First-principles data

K2LiAlH6 (space group R-3m), Al antisite on the Li site / r2SCAN with HSE06 band edges (remark: further charges may be stable) / ZPL for capture of a valence-band hole (initial charge state 0): 2.57 eV / Franck-Condon shift d_FC for capture of a hole by a center of charge 0: 1.11 eV / ⟨ħω⟩ (h⁺ capture, initial q = 0): 116 meV / classical NMP hole-capture barrier (initial charge state 0): 0.48 eV / PL band maximum ħω_max for radiative capture of a VBM hole in charge state 0: 1.46 eV / emission FWHM at 300 K for hole capture in charge state 0: 0.85 eV